Calculated properties

- Ti2TaAl3 (Pmmm): LDA formation energy from the elements -0.37 eV atom⁻¹
- LaRu2Ge2 (I4/mmm): r2SCAN (remark: without LO-TO splitting) maximum zone-center phonon frequency (no LO-TO splitting) 284 cm-1
- cubic CaMgZnAl (F4̄3m, #216), under an applied pressure of 3 GPa: PET-MAD-S 1.6 (machine-learned potential) (remark: without LO-TO splitting) maximum zone-center phonon frequency (no LO-TO splitting) 273 cm-1
- hexagonal strontium digallide (SrGa₂) (P6/mmm, #191): vdW-DF2 cell volume per atom 28.7 Å³/atom
- tetragonal Ag₂CuAsS₄ (I4̄2m, #121): HSE06 (remark: without LO-TO splitting) maximum zone-center phonon frequency (no LO-TO splitting) 384 cm-1
- cubic calcium indium oxide (CaIn₂O₄) (Fd3̄m, #227): LDA (remark: doubtful: it includes the strain energy of another functional's geometry) formation energy from the elements -2.30 eV atom⁻¹
- WOBr3 (C2/m), -2% uniaxial strain along [100]: rVV10 density of states N(E) averaged over approximately EF ± 0.2 eV 0.966 states/eV per atom
- tetragonal Hf₃Rh₂Cu (P4/mmm, #123): r2SCAN+rVV10 density of states N(E) averaged over approximately EF ± 0.4 eV 0.707 states/eV per atom
- hexagonal Sc₄SbGaN₂ (P6̄m2, #187): PBEsol frequency of the lowest Γ-point optical mode (negative values denote imaginary frequencies) 71.11 cm-1, ρph(300 K) in the ab plane 22.35 μΩ-cm, phonon resistivity ρph parallel to c at T = 300 K 105.3 μΩ-cm, e-ph coupling constant 0.381, electron mean free path at 300 K 6.203 nm
- tetragonal Ag₂GaAlSe₄ (I4̄, #82): r2SCAN crystallographic density Dx 5.271 g/cc, mean nearest-neighbour (NN) spacing 2.467 Å, lattice parameter a 6.011 Å, unit cell dimension c 10.96 Å, average nearest-neighbor distance at the 2-coordinate Se site 2.410 Å
- orthorhombic manganese diboride (MnB₂) (Cmmm, #65): vdW-DF-C09 (remark: not the ground state) magnetic moment 0.64 Bohr magnetons per atom [experiment: MnB2 (AlB2 type, P6/mmm): saturation moment per atom 0.0633 μB]
- B2 MnPd (Pm-3m), +2% biaxial strain in the (110) plane, other dimensions held: HISS (remark: not the ground state) calculated band-gap energy 0.00 eV [experiment: unstrained MnPd (P4/mmm): band gap 0 eV (metallic, no gap)]
- AlGa3O4F4 (P-6m2): HSE06 compression modulus 169 GPa
- tetragonal CdCuZn₂ (P4/mmm, #123): LDA (remark: doubtful) ⟨vF⟩ 12.22 10⁵ m/s
- tetragonal PdIn₂ (I4/mcm, #140): PBEsol (remark: without LO-TO splitting) maximum zone-center phonon frequency (no LO-TO splitting) 208 cm-1
- cubic Mg₂AuCu (Fm3̄m, #225): HSE06 calculated band-gap energy 0.00 eV
- HfSnS2Te2 (P3m1): r2SCAN+D3(BJ) (remark: without LO-TO splitting) maximum zone-center phonon frequency (no LO-TO splitting) 320 cm-1
- Ta6Cd3Ag (Amm2): LDA (remark: doubtful: it includes the strain energy of another functional's geometry) formation energy from the elements 0.16 eV atom⁻¹
- monoclinic Ga₂Al₂As₃Sb (C2, #5), ε_biax = -3% in the (001) plane, all other strains zero: r2SCAN frequency of the lowest Γ-point optical mode (negative values denote imaginary frequencies) 74.54 cm-1
- SrCuIn2Sn (I4mm): SevenNet-0 (machine-learned potential) (remark: without LO-TO splitting) maximum zone-center phonon frequency (no LO-TO splitting) 164 cm-1
- monoclinic Sc₃AlGeO₈ (Cm, #8): optPBE-vdW (remark: doubtful: it includes the strain energy of another functional's geometry) formation energy from the elements -3.11 eV atom⁻¹
- rhombohedral In₇NAs₆ (R3m, #160): r2SCAN frequency of the lowest Γ-point optical mode (negative values denote imaginary frequencies) 25.12 cm-1
- tetragonal ordered ZnSe₀.₅S₀.₅ (P4̄m2, #115), 3/3 SL: PET-OMat-S (machine-learned potential) cell volume per atom 21.9 Å³/atom
- cubic Ca₃GeO₅ (P4̄3m, #215): PBEsol elastic modulus C44 46.43 GPa, VRH Poisson's ratio 0.361, polycrystalline P-wave velocity 6.402 km/s, isotropic aggregate VS 2.987 km/s, Debye temperature from elastic constants 413.3 K